DFT results

Fe4Cu2Al3Ga3 [I4/mmm] / r²SCAN / net magnetic moment 0.59 μB per atom